{"compound": "ZrAuAg2", "space_group": "I-4m2", "method": "r²SCAN", "in-plane ρ_0 × λ (⊥ c) [10⁻¹⁶ Ω m²]": 10.89, "ρλ along the c-axis [10⁻¹⁶ Ω m²]": 16.54}
{"compound": "NiRu2Mo", "space_group": "No. 187", "system": "at 6 GPa", "method": "r²SCAN", "in-plane ρ_0 × λ (⊥ c) [10⁻¹⁶ Ω m²]": 5.361, "ρλ along the c-axis [10⁻¹⁶ Ω m²]": 6.444}
{"compound": "WS", "space_group": "No. 109", "system": "on the lattice of NbS", "method": "PBEsol", "in-plane ρ_0 × λ (⊥ c) [10⁻¹⁶ Ω m²]": 6.871, "ρλ along the c-axis [10⁻¹⁶ Ω m²]": 13.63}
{"compound": "Co2Zn2Si", "space_group": "P-3m1", "method": "PBEsol", "in-plane ρ_0 × λ (⊥ c) [10⁻¹⁶ Ω m²]": 10.05, "ρλ along the c-axis [10⁻¹⁶ Ω m²]": 20.43, "Poisson's ratio (Hill)": 0.319, "longitudinal sound speed in the polycrystalline material [km/s]": 5.827, "S-wave velocity of the polycrystalline material [km/s]": 3.002, "θ_D from the mean sound velocity [K]": 430.1}
{"compound": "PtRu2W", "space_group": "No. 123", "method": "r²SCAN", "in-plane ρ_0 × λ (⊥ c) [10⁻¹⁶ Ω m²]": 10.23, "ρλ along the c-axis [10⁻¹⁶ Ω m²]": 12.57}
{"compound": "Hf2TaC3", "space_group": "I4/mmm", "method": "PBEsol", "in-plane ρ_0 × λ (⊥ c) [10⁻¹⁶ Ω m²]": 12.95, "ρλ along the c-axis [10⁻¹⁶ Ω m²]": 12.04, "Poisson's ratio (Hill)": 0.191, "longitudinal sound speed in the polycrystalline material [km/s]": 6.495, "S-wave velocity of the polycrystalline material [km/s]": 4.014, "θ_D from the mean sound velocity [K]": 580.0}
{"compound": "PdNbGe", "space_group": "No. 194", "method": "PBEsol", "in-plane ρ_0 × λ (⊥ c) [10⁻¹⁶ Ω m²]": 18.49, "ρλ along the c-axis [10⁻¹⁶ Ω m²]": 14.02, "Poisson's ratio (Hill)": 0.348, "longitudinal sound speed in the polycrystalline material [km/s]": 5.384, "S-wave velocity of the polycrystalline material [km/s]": 2.599, "θ_D from the mean sound velocity [K]": 348.6}
{"compound": "RuTiSi", "space_group": "No. 107", "method": "r2SCAN+D3(BJ)-ATM", "in-plane ρ_0 × λ (⊥ c) [10⁻¹⁶ Ω m²]": 17.35, "ρλ along the c-axis [10⁻¹⁶ Ω m²]": 14.31}